ordered Ge0.875Si0.125 [Pm, monoclinic] was studied in hybrid DFT (HSE06), where its theoretical widest gap near the Fermi level equals 0.524 eV and its theoretical gap between filled and empty levels equals 0.524 eV.
Within AM05, an As_P⁰ center (next to 3 Al and 1 In) in ordered In0.625Al0.375P0.375As0.625 [Pm, monoclinic] (32-atom supercell, elemental reference states) (remark: doubtful: it includes the strain energy of another functional's geometry) is found to have a defect formation energy of 0.08 eV.
Within DFT (PBEsol), ordered CaBiO2I0.75Br0.25 [Cm, monoclinic] is found to have a mean electron mass of 0.61 electron masses.
Within optB86b-vdW, an Ag_Rh center in AuRhV3 [I4mm, tetragonal] (1/5 substitution) (remark: doubtful: it includes the strain energy of another functional's geometry) is found to have a substitution energy of 1.16 eV.
TaMnFeSn [F-43m] was studied in MS1, where its theoretical smallest direct gap equals 1.156 eV.
Within DFT (LDA), the (11-20) surface of U2AsN2 [P-3m1] (5.7 Å film) is found to have a surface energy of 1.83 J/m².
Within hybrid DFT (HSE06), Mo3CrNb2 [R-3m, rhombohedral] is found to have a theoretical band gap of 0.00 eV.
ordered Li2Ba0.5Sr0.5O2 [C2/m, monoclinic] was studied in DFT (LDA), where its energy of formation equals -2.42 eV per atom.
Al substituting for Ga (site 1 of 2) in InGa6P7 [R3] (8.33% Al) was studied in hybrid DFT (HSE06), where its lattice constant a equals 10.34 Å, its lattice constant c equals 9.561 Å, its mean distance from the doped site to its 4 nearest neighbours equals 2.372 Å and its change in volume per atom equals -0.023 %.
Within r2SCAN+rVV10, Mn substituting for Sn in Sn6SiO8 [F-43m] (16.7% Mn) is found to have a net spin moment of the cell of 5 μB and a largest spin moment on one atom of 3.946 μB.
The (110) surface of MnPd4 [I4/m] (12.9 Å film) was studied in DFT (r2SCAN) (remark: not the ground state), where its mean distance to the nearest neighbour equals 2.699 Å, its distance between the film's outermost nuclei equals 11.92 Å and its shortest distance between two atoms equals 2.653 Å.
Within rev-vdW-DF2, an As_S center (next to 3 Zr) in SnZrS2Se2 [P3m1, trigonal] (1/8 substitution) is found to have a substitution energy of 2.47 eV.